amorphous oxide of In and Zn in the atomic ratio 2:1, O atom (bonded to 3 In and 1 Zn at 2.06 to 2.35 Å), defect-free, quenched sample 2 by r²SCAN with semicore states (remark: such values missed their lab check; a learned potential made the glass) -> quadrupole coupling C_Q of ¹⁷O 4.18 MHz